Simulation summary

* clean W(110), reaction BuNH2 → C4H10N* + H* (by C-H scission; BuNH2 = butylamine), 1.13 nm² cell: rev-vdW-DF2//r²SCAN+rVV10 (remark: not checked against measurements) reaction energy (from the separated reactants to the adsorbed products, with the surface annealed) -2.06 eV